Computed values

Compound	Symmetry	Method	Result	measured
Ca3Si8P14	P21/c	HSE	theoretical energy gap 1.5 eV	-
B3 MgSe	-	a fit to the RPA's screening (on r2SCAN's bands)	range-separation parameter 1.13 Å⁻¹	-
trigonal Al2Mg2Se4S	P-3m1	r²SCAN	total magnetic moment per atom 0.0 μB/atom	-
cubic ScTe	Fm-3m	r²SCAN	volumetric mass density 5.61 g cm⁻³; N(E_F) 0.739 per eV per atom	ScTe (hexagonal, P63/mmc): density 5.65 g/cm³ (298 K)
wolframite-type NbScO4	-	AFQMC on the volume (with the RPA's size correction)	B_0 (AFQMC) 150.2 GPa; equilibrium volume V_0 from auxiliary-field QMC 11.46 Å^3/atom; relative AFQMC correction to the equilibrium volume -1.5 %	-
orthorhombic AgCaAsO4	Cmcm	r²SCAN	E_form -1.8 eV per atom	-
Mg2SeS	P-4m2	r2SCAN's bands and phonons, by Fröhlich's formula	Fröhlich coupling constant α of the more strongly coupled carrier (r2SCAN phonons) 1.9	-
tetragonal Pt6NiTi	P4/mmm	r²SCAN	total magnetic moment per atom 0.0 μB/atom	-